Calculated properties

When cubic Ba1 La12 Ru4 (No. 204) is calculated with a learned potential, quasi-harmonic to first order, on a structure that the potential relaxed and DFT didn't, the axial thermal expansivity (1/c)(dc/dT) at 300 K from an ML potential is 7.3 ×10⁻⁶ K⁻¹.